r2SCAN+rVV10 gives R-3m PdCoO2(01-12) on Pnnm OsAs2(001) (remark: this method failed a lab check: work of separation) a work of separation of 2.10 J/m^2.